Simulation summary

VW (space group Cmmm, orthorhombic)
functional: r²SCAN
unscreened plasma energy of free electrons: 7.18 eV
least unscreened plasma energy over polarisations: 7.05 eV
lowest plasmon: 10.79 eV
plasmonic quality −ε1/ε2 at 633 nm: 0.05
sunlight absorbed by an opaque piece: 36 %
daylight through a 10 nm film: 18 %